Simulation summary

r2SCAN+rVV10 gives Br6 Cs2 Sn1 Tl2 (#12) an electrons per atom (filled shells, Cs 5p) of 6.0, a band centre from the valence band top (filled shells, Cs 5p) of -7.75 eV, an electrons per atom (filled shells, Tl 6s) of 1.9, a band centre from the valence band top (filled shells, Tl 6s) of -4.14 eV, an electrons per atom (filled shells, Tl 6p) of 0.8 and an electrons per atom (filled shells, Sn 5s) of 1.9.
r2SCAN+rVV10 predicts that Be1 Cs2 Se4 Zr1 (#70) has an electrons per atom (filled shells, Cs 5p) of 6.0, a band centre from the valence band top (filled shells, Cs 5p) of -7.98 eV, an electrons per atom (filled shells, Zr 4d) of 2.8, an electrons per atom (filled shells, Se 4p) of 4.7 and a band centre from the valence band top (filled shells, Se 4p) of -1.60 eV.
r2SCAN gives Fe1 Zn4 (#87) an electrons per atom (filled shells, Fe 3d) of 7.0, a band centre from the Fermi level (filled shells, Fe 3d) of -2.34 eV, an electrons per atom (filled shells, Zn 3d) of 10 and a band centre from the Fermi level (filled shells, Zn 3d) of -7.73 eV.
r2SCAN predicts that As5 Rh5 V4 (#82) has an electrons per atom (filled shells, As 4p) of 3.7 and a band centre from the valence band top (filled shells, As 4p) of -3.56 eV.
r2SCAN gives Ca3 N6 Th2 U1 (#12) an electrons per atom (filled shells, Th 6d) of 1.9, a band centre from the Fermi level (filled shells, Th 6d) of -3.82 eV, an electrons per atom (filled shells, Th 5f) of 0.6, a band centre from the Fermi level (filled shells, Th 5f) of -3.21 eV, an electrons per atom (filled shells, U 6d) of 1.9 and a band centre from the Fermi level (filled shells, U 6d) of -4.15 eV.
r2SCAN predicts that O2 Ta3 (#39) has an electrons per atom (filled shells, Ta 5d) of 3.6, a band centre from the Fermi level (filled shells, Ta 5d) of -2.74 eV, an electrons per atom (filled shells, O 2p) of 4.9 and a band centre from the Fermi level (filled shells, O 2p) of -6.19 eV.
r2SCAN+U gives Fe1 Ge1 O6 Sb1 (#163) an electrons per atom (filled shells, Sb 5s) of 0.7, a band centre from the valence band top (filled shells, Sb 5s) of -8.06 eV, an electrons per atom (filled shells, Sb 5p) of 1.0, a band centre from the valence band top (filled shells, Sb 5p) of -4.59 eV, an electrons per atom (filled shells, O 2p) of 5.1 and a band centre from the valence band top (filled shells, O 2p) of -2.65 eV.
r2SCAN gives Ca3 In1 Mg2 (#123) an electrons per atom (filled shells, In 5s) of 1.7, a band centre from the Fermi level (filled shells, In 5s) of -5.11 eV, an electrons per atom (filled shells, In 5p) of 3.1 and a band centre from the Fermi level (filled shells, In 5p) of -1.37 eV.
r2SCAN predicts that Am1 B4 O7 (#31) has an electrons per atom (filled shells, O 2p) of 4.1 and a band centre from the valence band top (filled shells, O 2p) of -7.54 eV.
r2SCAN+rVV10 gives Rb2 Sn1 Te5 (#140) an electrons per atom (filled shells, Rb 4p) of 6.0, a band centre from the valence band top (filled shells, Rb 4p) of -11.17 eV, an electrons per atom (filled shells, Sn 5s) of 1.4, a band centre from the valence band top (filled shells, Sn 5s) of -7.73 eV, an electrons per atom (filled shells, Sn 5p) of 2.3 and an electrons per atom (filled shells, Te 5s) of 1.9.
r2SCAN+rVV10 gives C8H16Cl2O4Pu (P-1) an electrons per atom (filled shells, C 2p) of 2.9, a band centre from the valence band top (filled shells, C 2p) of -4.08 eV, an electrons per atom (filled shells, O 2p) of 4.2, a band centre from the valence band top (filled shells, O 2p) of -3.47 eV, an electrons per atom (filled shells, Cl 3p) of 5.4 and a band centre from the valence band top (filled shells, Cl 3p) of -0.94 eV.
r2SCAN predicts that Ce1 Ni1 Sc1 Se3 (#63) has an electrons per atom (filled shells, Ce 5d) of 1.9, an electrons per atom (filled shells, Ce 4f) of 1.3, a band centre from the Fermi level (filled shells, Ce 4f) of -0.66 eV, an electrons per atom (filled shells, Ni 3d) of 9.0, a band centre from the Fermi level (filled shells, Ni 3d) of -1.50 eV and an electrons per atom (filled shells, Sc 3d) of 1.8.